At the PBE+rVV10L level, ordered ZrSi0.5Ge0.5 (space group Pmn21, orthorhombic) shows a volume of 18.3 Å³/atom.
At the GGA-PBE level, K3GaSe3 (space group P21/c, monoclinic) ((010)-plane biaxial strain: -4.5%, cell clamped out of plane) shows an energy relative to the unstrained cell of 23.98 meV/atom and a mean in-plane stress, positive in tension of -2.747 GPa.
As measured, NaCl (Fm-3m) has a static permittivity of 5.62 (static). At the GGA-PBE level, rock salt NaCl shows a static permittivity of 6.5.
At the r²SCAN+D4 level, CdMg4S3Se2 (space group R3m, rhombohedral) shows an energy of formation of -1.44 eV/atom.
At the DFT-LDA level, WPb2 (space group P6222, hexagonal) shows a density of states within about 0.2 eV of the Fermi level of 0.642 states/eV per atom.
At the PBE+U level, Li10Mn3F16 (space group R-3m, rhombohedral) shows a lattice constant a of 6.062 Å and a lattice constant c of 28.66 Å.
According to GGA-PBEsol, gamma-Si3N4 (space group Fd-3m, cubic) (biaxial ε∥ = +2.4%, (001) plane) (remark: doubtful) has a hole mass (harmonic mean over directions) of 0.796 m_e and an energy relative to the unstrained cell of 16.25 meV/atom.
According to r²SCAN+rVV10, MgAl2HfO6 (space group P4/mmm, tetragonal) has an energy of formation of -2.97 eV/atom.
In experiments on CrFeCoNi (Fm-3m), the Young's modulus is 215 GPa (polycrystal). In experiments on CrFeCoNi (fcc, Fm-3m), the Poisson's ratio is 0.28 (polycrystal), the longitudinal speed of sound is 5.861 km/s (polycrystal) and the transverse speed of sound is 3.22 km/s (polycrystal). In experiments on CrFeCoNi (fcc, Fm-3m), the shear modulus is 90.8 GPa. According to MACE-MPA-0 (machine-learned potential), CrFeCoNi (space group Pmm2, orthorhombic) has a shear modulus (Hill average) of 91.65 GPa, a Young's modulus (Hill average) of 233.5 GPa, a Poisson's ratio (Hill average) of 0.274, a longitudinal speed of sound in a polycrystal of 5.923 km/s, a transverse speed of sound in a polycrystal of 3.305 km/s and an elastic Debye temperature of 490.3 K.
At the GGA-PBE level, SrBiSbO6 (space group P312, trigonal) (under 20 GPa pressure) shows a hole mass (harmonic mean over directions) of 2.688 m_e.
At the GGA-PBE level, K2Ag2SeTe (space group P4mm, tetragonal) (under uniaxial strain of +0.8% in the [001] direction) shows a volume of 29.5 Å³/atom.
According to PBE+U, Sr4CuCrO6 (space group Cmcm) has a volume of 15.6 Å³/atom.